With rev-vdW-DF2, we obtain for Co on Hf's site in free-standing monolayer 1T-HfSe2 (remark: depends on the cell's size; a carrier spreads over the cell; such values missed their lab check) a transition level above valence band (0/-1) of 0.18 eV, a transition level below conduction band (0/-1) of 0.39 eV and a transition level relative to the vacuum level (0/-1) of -5.51 eV.

With r²SCAN+rVV10//rev-vdW-DF2, we obtain for the sublimation 1/2 Ti2(iPr-amd)2Cl6(s) → TiC8Cl3H17N2(g) (molecular crystal, space group P21/c, 2 formula units per primitive cell) (remark: the same calculation in rev-vdW-DF2 missed its lab check on differences between like compounds) a static sublimation energy (no vibrations) of 125.9 kJ/mol and a sublimation enthalpy at 298 K of 121.8 kJ/mol.

Calculations on a gain peak (mostly the bend of OH bonded to Si) in the infrared difference spectrum (after less before, reacting groups only, field normal to the surface, 20 cm-1 line width) of the step O-Si(SiCl3)Cl2* + H2O → O-Si(SiCl3)Cl(OH)* + HCl (earlier: Si2Cl6 binds at O-H and loses Cl as HCl; SiCl3 = trichlorosilyl) on InGaZnO$_{4}$ (amorphous, surface OH: 6.9 nm⁻²) (1.2 nm² cell) with r²SCAN+rVV10 (remark: not checked against measurements; one small patch, and a learned potential made the glass; the product may have lower forms) yield an infrared intensity gained (per cell, as that of one line of the same height) of 41 km/mol.

With r2SCAN meta-GGA, we obtain for Si on Y's site next to a vacancy of O in cubic Y2O3 (space group Ia-3) (charge +1, on the Y site with 6 O at 2.25 to 2.33 Å, atom: Y with 5 O at 2.20 to 2.29 Å, 2.4 Å from the defect) a Bader charge of Y (ground state) of 2.12 e and a change in the Bader charge of Y (from the perfect crystal) of -0.08 e.